Simulation summary

* Nb5Mo in P4/mmm, (110) facet, 9.2 Å thick film: HISS (remark: doubtful: it includes the strain energy of another functional's geometry) surface energy per unit area 2.51 J m-2
* ordered Cd0.25Zn0.75S0.75Te0.25 in Cm, (010) facet, 5.9 Å thick film: HSE06 surface energy per unit area 0.24 J m-2
* Hf4ZrC2N3 in C2/m, (100) facet, 9.3 Å thick film: HSE12 (remark: doubtful: it includes the strain energy of another functional's geometry) surface energy per unit area 2.96 J m-2
* MnRhSb in F-43m, (110) facet, 10.6 Å thick film: PBEsol surface energy per unit area 1.43 J m-2
* AgCu7 in P4/mmm, (110) surface, 9.2 Å film: LDA (remark: doubtful: it includes the strain energy of another functional's geometry) surface energy per unit area 1.98 J m-2
* La2RhPdGe4 in Amm2, (110) surface, 7.7 Å film: optB88-vdW (remark: doubtful: it includes the strain energy of another functional's geometry) surface energy per unit area 1.23 J m-2
* RhIn2 in Fm-3m, (111) surface, 7.2 Å film: PET-OMAD-S (machine-learned potential) surface energy per unit area 0.87 J m-2
* Cu2Al in Cmcm, (001) facet, 4.2 Å thick film: mBEEF (remark: doubtful: it includes the strain energy of another functional's geometry) surface energy per unit area 1.26 J m-2
* HfNb2IrO8 in Cmmm, (010) facet, 10.2 Å thick film: PBEsol surface energy per unit area 0.80 J m-2
* KCdBiCl6 in P312, (11-20) facet, 13.8 Å thick film: MACE-MPA-0 (machine-learned potential) surface energy per unit area 0.16 J m-2
* Ba5Sr4 in I4/mmm, (100) facet, 14.3 Å thick film: r2SCAN surface energy per unit area 0.35 J m-2
* Ca2PtAu in Amm2, (010) facet, 3.9 Å thick film: HSE12s (remark: doubtful: it includes the strain energy of another functional's geometry) surface energy per unit area 0.80 J m-2
* RbAgF2 in R-3m, (10-10) facet, 11.8 Å thick film: HSEsol+SOC (remark: doubtful: it includes the strain energy of another functional's geometry) surface energy per unit area 0.31 J m-2
* ordered PbS0.4Se0.2Te0.4 in C2/m, (010) facet, 6.5 Å thick film: r2SCAN surface energy per unit area 0.51 J m-2
* Yb2OS2 in P21/c, (010) surface, 6.7 Å film: GAM (remark: doubtful: it includes the strain energy of another functional's geometry) surface energy per unit area 0.96 J m-2
* Pt3Pd7 in C2/m, (100) facet, 13.7 Å thick film: HSEsol (remark: doubtful: it includes the strain energy of another functional's geometry) surface energy per unit area 2.05 J m-2